Calculated properties

compound & case & method & remark & core-level Zr 3d5/2 binding-energy shift (relative to the substrate's own line) [eV] \\
\hline
clean m-ZrO2(-111) & surface Zr atom (bonded to 6 O, and to O of the adsorbate; 0.8 Å below the adsorbate-free surface's top heavy atom; one of 2 alike) beside reacted H2O2 (split into HO2 (on Zr) and H (on O)), θ = 0.75 nm⁻² & PBEsol ΔSCF on r2SCAN+rVV10 geometries & its lab check passed, but had no case like this; other products may be lower; less sure for a transition metal in a compound & -0.06 \\